PBEsol gives AlLuLa2O6 (Pm, #6) a ΔE_f of -3.32 eV/atom.

PBE gives AuInSb2 (C2/m, #12) an average distance from the Au site to its 5 nearest neighbors of 2.953 Å.